Computed values

r²SCAN predicts that ScAg2Sn (space group P4/mmm) has a heat of formation of -0.28 eV/atom.
HSE06 gives CoTi2O5 (space group Cmcm) a calculated bandgap of 3.09 eV.
HSE06 predicts that Rh7MoSe36Cl24 (space group P1) has a calculated bandgap of 2.08 eV.
r²SCAN gives the (1 1 -1) face of Ca5Ti2N6 (space group C2/c) an ionization potential (IP) of 2.97 eV.
r2SCAN+rVV10 predicts that the (01-15) surface of Li3AgSn (space group R3m) has a surface energy σ of 0.81 J/m^2.
a learned potential gives VNi6Al (space group P4/mmm) (pair: Al V) a minimum MLIP antisite pair formation energy (cells relaxed with the MLIP, not with DFT) of 0.20 eV and an energy above the parent crystal of the most favorable other chemical ordering, from a machine-learning interatomic potential in cells optimized by it and not by DFT (smallest cells, or any if clearly below the parent) of 3 meV atom⁻¹.
r²SCAN predicts that V20GaSi4C7 (space group Cmm2) has a heat of formation of -0.53 eV/atom.
r²SCAN predicts that B2 MgPd has a heat of formation of -0.72 eV/atom.